the Bethe-Salpeter equation (on r2SCAN's bands) gives vacancy-ordered double perovskite rubidium hexachlorotitanate [#225] a lowest singlet exciton binding energy from the Bethe–Salpeter equation of 1.764 eV, a splitting between the lowest singlet and the lowest bright exciton of 433 meV, a total oscillator strength f$_{tot}$ of the first bright exciton of 0.87 per nm³ and a singlet–triplet exchange splitting of the lowest exciton of 171.0 meV.
the Bethe-Salpeter equation (on r2SCAN's bands) gives Ba$_{2}$LuSbO$_{6}$ [#225] (gap: HSE06) a lowest singlet exciton binding energy from the Bethe–Salpeter equation of 0.395 eV, a splitting between the lowest singlet and the lowest bright exciton of 280 meV, a total oscillator strength f$_{tot}$ of the first bright exciton of 2.98 per nm³, a first bright exciton's oscillator strength in its most strongly absorbed polarisation of 3.0 per nm³ and a singlet–triplet exchange splitting of the lowest exciton of 191.6 meV.
the Bethe-Salpeter equation (on r2SCAN's bands) gives aluminum phosphite (Al$_{2}$(HPO$_{3}$)$_{3}$) [#176] (gap: G0W0) a lowest singlet exciton binding energy from the Bethe–Salpeter equation of 1.446 eV, a splitting between the lowest singlet and the lowest bright exciton of 150 meV, an energy of the first non-dark singlet exciton relative to the lowest singlet of 137 meV, a total oscillator strength f$_{tot}$ of the first bright exciton of 0.14 per nm³ and a first bright exciton's oscillator strength in its most strongly absorbed polarisation of 0.4 per nm³.
the Bethe-Salpeter equation (on r2SCAN's bands) gives silver cyanate (AgOCN) [#11] a lowest singlet exciton binding energy from the Bethe–Salpeter equation of 0.821 eV, a splitting between the lowest singlet and the lowest bright exciton of 372 meV, an energy of the first non-dark singlet exciton relative to the lowest singlet of 372 meV and a singlet–triplet exchange splitting of the lowest exciton of 387.9 meV.